DFT results

hexagonal Li8GeO6 (P6_3cm), ion: Li, by: vacancy / the learned potential PET-MAD (on structures that it relaxed and DFT didn't) / activation energy for Li vacancy hopping (machine-learned force field): 0.43 eV / Li vacancy migration barrier for 3D diffusion (machine-learning potential): 0.51 eV
trigonal Li2MgO2 (P-3m1), ion: Li, by: vacancy / the learned potential PET-MAD (on structures that it relaxed and DFT didn't) / activation energy for Li vacancy hopping (machine-learned force field): 0.28 eV
monoclinic Li2LuScO4 (P2/c), ion: Li, by: vacancy / the learned potential PET-MAD (on structures that it relaxed and DFT didn't) / activation energy for Li vacancy hopping (machine-learned force field): 0.67 eV / Li vacancy migration barrier for 3D diffusion (machine-learning potential): 0.73 eV
orthorhombic lithium metagermanate (Pnma), ion: Li, by: vacancy / the learned potential PET-MAD (on structures that it relaxed and DFT didn't) / activation energy for Li vacancy hopping (machine-learned force field): 0.20 eV / Li vacancy migration barrier for 3D diffusion (machine-learning potential): 1.02 eV